{"formula": "bare Al(111)", "case": "band of the symmetric Ru-Al stretch of Al bonded to eight Al and Ru (mixed with the motion of the slab's own bonds; one mode per cell) at the reacting site after the step RuCp2 → Ru(C5H5)* + C5H5*, 1.1 nm² cell", "xc": "r2SCAN+rVV10", "remark": "such values missed their lab check in r2SCAN+rVV10; the product may have lower forms; less sure, as it couples to atoms that were held", "harmonic vibrational frequency [1/cm]": 410, "ν̃_harm with H replaced by ²H [1/cm]": 410}
{"formula": "unsupported (110) slab of rutile SnO2 (space group P42/mnm) containing 6 cation layers", "case": "2x1 cell, bare film, Al-doped at 2 Sn sites with 1 O vacancy, cell area 43 Å², dopants in the 2nd cation layer", "xc": "r2SCAN on r2SCAN+rVV10 geometries", "remark": "not checked against measurements", "solution energy (taking up corundum and giving off rutile SnO2) [eV per Al]": 1.160, "vacuum-level offset of the doped film minus that of the undoped film (dopant-side face relative to the opposite face) [eV]": 0.05}
{"formula": "C", "sg": "Fd-3m", "case": "Re on C's site, charge +1, 2 unpaired electrons", "xc": "r2SCAN meta-GGA", "d(Re–C) for the 4 closest C atoms [angstrom]": 1.85, "Re–C bond-stretching force constant (4 nearest C neighbours) [eV/Å²]": 35.8}
{"formula": "clean Ta(110)", "case": "C atom (in CO; bonded to O, and to 4 Ta of the surface) of the adsorbed product of the step Mo(CO)6 → Mo(CO)5* + CO*, surface coverage 0.81 nm⁻²", "xc": "RPBE ΔSCF on r2SCAN+rVV10 geometries", "remark": "not checked against measurements; the product may have lower forms", "C 1s core-level shift (work function of the adsorbate-free surface added) with respect to C bound to O and Mo in gaseous molybdenum hexacarbonyl [eV]": -4.27}
{"formula": "polar o-phase (Pca21) Hf0.5Zr0.5O2 (101) film with 8 layers of metal ions and vacuum on both sides", "case": "c as the polar axis, Hf layers alternating with Zr layers, each surface carrying 2 adsorbed H2O per 37 Å²", "xc": "LDA on r2SCAN+rVV10 geometries", "remark": "not checked against measurements; includes the effect of the field from its faces' net charge; it may have no barrier to the lower form; only metastable", "slab energy in excess of the bulk crystal and free H2O at 0 K, divided by the total area of both surfaces [J/m^2]": 0.319}
{"formula": "dissociation of adsorbed SiH2Cl2 into adsorbed SiHCl2 and adsorbed H on Si-terminated MnP-type RhSi(011) (axes b < a < c) precovered with 12.6 Si atoms/nm²", "case": "lateral cell area: 1.58 nm²", "xc": "RPBE//rev-vdW-DF2", "remark": "the search may have missed a lower arrangement of the layer; the reactant is unbound in this method, so this means little", "ETS − EIS, with the adsorbed reactant as initial state [eV]": 0.63}
{"formula": "the reaction HCOOH* → CHOH* + O* on Mo(110) precovered with 3.6 PF3 per nm²", "case": "1.12 nm² cell", "xc": "RPBE//rev-vdW-DF2", "remark": "not checked against measurements", "surface reaction energy ΔE, each adsorbate in its own cell [eV]": -1.43}
{"formula": "bare W(110)", "case": "C atom (bonded to 2 H and 2 C; one of 2 alike) of intact adsorbed BuOH, coverage 0.88 per nm²", "xc": "RPBE ΔSCF on r2SCAN+rVV10 geometries", "remark": "not checked against measurements", "core-level C 1s binding-energy shift (relative to C bonded to 2 H and 2 C in gaseous BuOH, a mean over 2 such atoms, after adding the adsorbate-free surface's work function) [eV]": -0.64}
{"formula": "an extra Ga atom in amorphous Y2O3", "case": "mean over cells' lowest sites", "xc": "PBEsol on r2SCAN geometries", "remark": "not checked against measurements; a learned potential made the glass", "E(0/1+) - E_VBM [eV]": 3.27}
{"formula": "reaction Ni(Me-amd)2* → Ni(Me-amd)* + Me-amd* on Ni/Si-terminated NiSi(111) precovered with 7.8 Ni per nm²", "case": "1.54 nm² cell, Me-amd: N,N'-dimethylacetamidinate", "xc": "rev-vdW-DF2", "remark": "this method missed its lab check on clean surfaces' barriers; the surface itself rearranges; the saddle has no imaginary mode on a rigid slab", "ETS − EIS, with the adsorbed reactant as initial state [eV]": 0.47}
{"formula": "interstitial O2 in amorphous InGaZnO_x (In:Ga:Zn = 1:1:2)", "case": "at the edge of a void, where it stays an S = 1 O2 molecule at net charge 0, neither O attached to a metal, electron chemical potential at the CBM, O2 gas reservoir", "xc": "DD-PBE0", "remark": "a learned potential made the glass; not checked against measurements, and a related check on crystals missed; without dispersion; one site in one model", "E_f (q = 0) [eV]": 1.14}
{"formula": "amorphous GaZnO_x (Ga/Zn = 2/1)", "case": "O atom (bonded to 2 Ga and 1 Zn; 3.00 Å from the defect) at an O vacancy (charge 0; the missing O was bonded to 2 Ga and 1 Zn; nearest metals Ga at 1.5 Å, Ga at 1.5 Å, Zn at 2.3 Å, Ga at 2.9 Å and Ga at 3.3 Å)", "xc": "HSE06 on r2SCAN geometries", "remark": "such values missed their lab check; a learned potential made the glass", "¹⁷O quadrupole coupling C_Q (eQV_zz/h) [MHz]": 5.10}
{"formula": "the intermediate in the aqueous cleavage of the Zr-N bond of Zr(OH)3-NHZr(OH)3 (a cluster model of the oxidised surface of a nitride of Zr) by HF", "case": "3 further explicit waters, etchant at 1 mol/L, a path on which the metal first binds the new group; at this point: with the bond whole and a new group other than water on the metal", "xc": "ωB97M-V/SMD//B3LYP-D4", "Wiberg bond index of the Zr–N bond to the leaving group": 0.39}
{"formula": "wurtzite ZnO", "sg": "P63mc", "case": "Ag on Zn's site next to S on O's site, charge 0, spin 1/2, about C3v symmetry, nucleus: O with 4 Zn at 2.01 to 2.02 Å, 2.67 Å from the atom with the most spin", "xc": "PBEsol on HSE06 geometries", "isotropic ¹⁷O HFCC [MHz]": -25.8, "electron–nuclear dipolar coupling constant T for ¹⁷O (A∥ = A_iso + 2T) [MHz]": -4.50, "¹⁷O NQCC [MHz]": -0.63, "net spin within the atom's Voronoi cell [electrons]": 0.033}
{"formula": "wurtzite gallium nitride", "sg": "P63mc", "case": "Ca_Ga–Li_i pair, q = 0", "xc": "r2SCAN meta-GGA", "remark": "such values missed their lab check, which had only other elements", "initial-state Ga 2p BE shift vs. pristine bulk (one atom, 1.9 Å from defect center) [eV]": 0.19, "initial-state Ga 2p core-level binding-energy shift relative to the perfect crystal, averaged over 2 atoms 2.0 Å from the defect center [eV]": 0.13, "initial-state Ga 2p core-level binding energy shift relative to the pristine crystal, averaged over 2 atoms at 3.8 Å from the defect center (lower value of 2 inequivalent site types at that distance) [eV]": 0.41, "initial-state Ga 2p core-level binding energy shift relative to the pristine crystal for an atom 3.8 Å from the defect center (higher value of 2 inequivalent site types at that distance) [eV]": 0.44}
{"formula": "Al(CH3)2Cl adsorbed on Al-terminated θ-CuAl2(001) precovered with 2.2 Me-amd per nm²", "case": "1.83 nm² cell, Me-amd: N,N'-dimethylacetamidinate", "xc": "optB88-vdW//rev-vdW-DF2", "remark": "the same calculation in rev-vdW-DF2 missed its lab check on clean surfaces; the layer rearranges into a lower form than its reference; the clean surface's cell may differ in width", "shift in adsorption energy vs. the clean surface (positive if weaker) [eV]": -0.29}